Calculated properties

* a-InGaZnO₄ at a low density of 4.75 g/cm³, In atom (neighbours O at 2.09, 2.14 and 2.31 Å; nearest metal Ga at 3.15 Å; 3.17 Å from the defect) with the most spin in its sphere at an O vacancy holding one H (charge 0; as H on metal; the missing O was bonded to 2 In and 1 Ga; nearest metals Ga at 1.6 Å, In at 2.3 Å, In at 3.2 Å, Ga at 3.3 Å and In at 3.6 Å): LAK on r2SCAN geometries (remark: a learned potential made the glass; this form is never the stable one in HSE06) site-projected s spin magnetisation (PAW sphere) 0.248 electrons, atomic p spin population (PAW sphere) 0.063 electrons, d contribution to the atomic spin moment inside the PAW sphere -0.002 electrons
* amorphous 3:1:2 indium-gallium-zinc oxide, Ga atom (neighbours O at 1.80, 1.82, 1.85 and 1.89 Å; nearest metal Zn at 2.84 Å; 2.59 Å from the defect) at interstitial H (charge 0; as H on metal; nearest metals Zn at 1.9 Å, In at 2.0 Å, Ga at 2.6 Å, In at 2.9 Å and Zn at 3.0 Å): LAK on r2SCAN geometries (remark: a learned potential made the glass; the structure isn't a minimum in HSE06; this form is never the stable one in HSE06) site-projected s spin magnetisation (PAW sphere) -0.002 electrons, atomic p spin population (PAW sphere) -0.003 electrons, d contribution to the atomic spin moment inside the PAW sphere 0.000 electrons
* amorphous 1:3:2 indium-gallium-zinc oxide, H atom (neighbours Ga at 1.64 Å (which has 3 O), Ga at 1.97 Å (3 O); nearest O at 2.78 and 2.81 Å) at an O vacancy holding one H (charge 0; as H on metal; the missing O was bonded to 3 Ga; nearest metals Ga at 1.8 Å, Ga at 1.8 Å, Ga at 2.0 Å, Ga at 3.5 Å and Zn at 3.5 Å): LAK on r2SCAN geometries (remark: a learned potential made the glass; it may ionize in a larger cell; this form is never the stable one in HSE06) site-projected s spin magnetisation (PAW sphere) 0.018 electrons
* amorphous In-Zn oxide (In:Zn = 1:5), H atom (neighbours Zn at 1.67 Å (which has 4 O), Zn at 1.74 Å (3 O); nearest O at 2.39 and 2.40 Å) with the most spin in its sphere at interstitial H (charge 0; as H on metal; nearest metals Zn at 1.7 Å, Zn at 1.7 Å, Zn at 2.4 Å, Zn at 2.5 Å and Zn at 2.9 Å): LAK on r2SCAN geometries (remark: a learned potential made the glass; the structure isn't a minimum in HSE06; this form is never the stable one in HSE06) site-projected s spin magnetisation (PAW sphere) 0.159 electrons
* amorphous oxide of Ga and Zn in the atomic ratio 1:1, Ga atom (neighbours O at 1.85, 1.90 and 1.90 Å; nearest metal Zn at 2.89 Å; 1.77 Å from the defect) with the most spin in its sphere at an O vacancy (charge +1; the missing O was bonded to 2 Ga and 2 Zn; nearest metals Ga at 1.8 Å, Ga at 1.8 Å, Zn at 2.3 Å, Zn at 2.4 Å and Zn at 3.5 Å): HSE06 on r2SCAN geometries (remark: a learned potential made the glass; this form is never the stable one in HSE06) site-projected s spin magnetisation (PAW sphere) 0.104 electrons, atomic p spin population (PAW sphere) 0.090 electrons, d contribution to the atomic spin moment inside the PAW sphere 0.014 electrons
* amorphous oxide of In and Ga in the atomic ratio 1:2, In atom (neighbours O at 2.12, 2.14, 2.18, 2.21, 2.26 and 2.57 Å; nearest metal Ga at 3.22 Å; 5.01 Å from the defect) at an O vacancy holding one H (charge 0; as H on metal; the missing O was bonded to 2 In and 1 Ga; nearest metals In at 1.8 Å, Ga at 1.9 Å, In at 2.4 Å, Ga at 3.2 Å and Ga at 3.3 Å): HSE06 on r2SCAN geometries (remark: a learned potential made the glass; it may ionize in a larger cell; this form is never the stable one in HSE06) site-projected s spin magnetisation (PAW sphere) 0.002 electrons, atomic p spin population (PAW sphere) 0.000 electrons, d contribution to the atomic spin moment inside the PAW sphere 0.000 electrons
* amorphous 1:3:6 indium-gallium-zinc oxide, O atom (neighbours Ga at 1.79 Å (which has 3 O), Zn at 1.91 Å (4 O), Zn at 1.94 Å (4 O); 3.23 Å from the defect) at an O vacancy (charge +1; the missing O was bonded to 1 Ga and 2 Zn; nearest metals Ga at 1.6 Å, Zn at 1.7 Å, Zn at 2.6 Å, Ga at 3.0 Å and Zn at 3.7 Å): LAK on r2SCAN geometries (remark: a learned potential made the glass; this form is never the stable one in HSE06) site-projected s spin magnetisation (PAW sphere) 0.003 electrons, atomic p spin population (PAW sphere) 0.066 electrons
* amorphous 1:4:1 indium-gallium-zinc oxide, H atom (neighbours Ga at 1.87 Å (which has 4 O); nearest O at 2.55 and 2.75 Å; H at 0.908 Å) at an O vacancy holding two H (charge +1; as H2; the missing O was bonded to 1 In and 2 Ga; nearest metals Ga at 2.1 Å, In at 2.5 Å, Ga at 2.6 Å, Ga at 2.9 Å and Ga at 3.4 Å): DFT (r2SCAN) (remark: a learned potential made the glass; this form is never the stable one in HSE06) site-projected s spin magnetisation (PAW sphere) 0.067 electrons
* amorphous In-Ga-Zn oxide (In:Ga:Zn = 1:1:2), In atom (neighbours O at 2.05, 2.12, 2.16, 2.24, 2.25 and 2.33 Å; nearest metal Zn at 3.01 Å; 4.72 Å from the defect) at an O vacancy holding two H (charge +1; as H2; the missing O was bonded to 2 In and 2 Zn; nearest metals In at 2.1 Å, Zn at 2.3 Å, In at 2.6 Å, Zn at 3.0 Å and Ga at 3.4 Å): DFT (r2SCAN) (remark: a learned potential made the glass; it may ionize in a larger cell; this form is never the stable one in HSE06) site-projected s spin magnetisation (PAW sphere) 0.006 electrons, atomic p spin population (PAW sphere) 0.002 electrons, d contribution to the atomic spin moment inside the PAW sphere 0.001 electrons
* amorphous Ga-Zn oxide (Ga:Zn = 2:1), Ga atom (neighbours O at 1.82, 1.83 and 1.87 Å; H at 1.71 Å; nearest metal Ga at 2.82 Å; 1.68 Å from the defect) at an O vacancy holding one H (charge 0; as H on metal; the missing O was bonded to 3 Ga; nearest metals Ga at 1.7 Å, Ga at 1.9 Å, Ga at 2.2 Å, Zn at 3.1 Å and Ga at 3.1 Å): LAK on r2SCAN geometries (remark: a learned potential made the glass; this form is never the stable one in HSE06) site-projected s spin magnetisation (PAW sphere) 0.002 electrons, atomic p spin population (PAW sphere) 0.012 electrons, d contribution to the atomic spin moment inside the PAW sphere 0.018 electrons